First-principles data

Ti6ZnSn [P4/mmm]
functional: HSE06 hybrid DFT
remark: doubtful: it includes the strain energy of another functional's geometry
energy of mixing from Ti3Sn and Ti3Zn in the Pm-3m structure: 2.139 meV/atom